DFT results

Ge vacancy near the interface of coherently strained Si0.5Ge0.5 on a Si(001) substrate, distance into Si0.5Ge0.5 from interface 1: 7.7 Å, first coordination shell of 3 Ge and 1 Si / TASK (remark: one site in one model; one charge is only metastable; a nearby site is lower; a lower state of another sort isn't counted; the same calculation in HSE06 missed its lab check) / E(+1/0) − EV, with EV of Si0.5Ge0.5: -0.45 eV
a Ge vacancy near the interface of SiO2 on Si0.5Ge0.5(001) strained to Si, 4.9 Å into the Si0.5Ge0.5 from interface 1, at a site bonded to 2 Ge + 2 Si / r²SCAN (remark: one site in one model; the defect moves or rebonds away from this site; its rebonding leaves an atom further out short of a bond; not converged with the cell's size; the same calculation in HSE06 missed its lab check) / E(-1/-2) − EV, with EV of Si0.5Ge0.5: 0.07 eV
a Ge vacancy near the interface of HfO2/SiO2 on Si0.5Ge0.5(001) strained to Si, 1.7 Å into the Si0.5Ge0.5 from interface 1, the upper (001) face of Si0.5Ge0.5 against SiO2, at a site bonded to 4 Si / HSE (remark: one site in one model; one charge is only metastable; the defect moves or rebonds away from this site; includes a wider rearrangement of the stack; not converged with the cell's size; this method missed its lab check) / E(+1/0) − EV, with EV of Si0.5Ge0.5: -0.47 eV / conduction band minimum of Si0.5Ge0.5 minus the (+1/0) charge transition level: 1.21 eV / Et − Ev (+1/0), a-SiO2: 4.02 eV / Ec − E(+1/0), amorphous SiO2: 3.45 eV / Et − Ev (+1/0), a-HfO2: 3.24 eV / Ec − E(+1/0), amorphous HfO2: 2.31 eV